First-principles data

SrNiO3(10-10) surface [P63mc, hexagonal] (4.6 Å film) was studied in DFT-PBEsol, where its calculated bandgap equals 0.93 eV.

Within DFT-HSE06, Ta3W [P4/mmm, tetragonal] is found to have a bulk modulus B of 228 GPa.

Bi2SSe2 [Cm, monoclinic] was studied in PET-OMat-S+D3(BJ) (machine-learned potential), where its bulk modulus B equals 35 GPa.

Within r2SCAN+rVV10, KGeO6I [P312, trigonal] is found to have a calculated widest gap in the density of states around EF of 3.485 eV and a calculated E_gap (HOMO-LUMO) of 3.485 eV.